| Formula | Functional | Remark | Result |
|---|---|---|---|
| orthorhombic ScAlN2 (110) [wurtzite (10-10)] with a rock-salt NdS (100) overlayer | r2SCAN+rVV10 | this method failed a lab check: work of separation | work of interfacial separation 1.20 J m⁻² |
| RuAl (110) in contact with Mo2N (001) | r2SCAN+rVV10 | - | interfacial distance 2.33 Å |
| cubic RbBr (100) with a cubic Cs2TeCl6 (100) overlayer | r2SCAN+rVV10 | - | work of interfacial separation 0.13 J m⁻²; shortest interatomic distance across the interface 3.51 Å; interface dipole (ID) -0.31 eV |
| CsCl-type PrHg (111) with a cubic PdCu3 (111) overlayer | r2SCAN+rVV10 | - | work of interfacial separation 2.51 J m⁻²; shortest interatomic distance across the interface 2.62 Å; V_CPD 1.16 eV |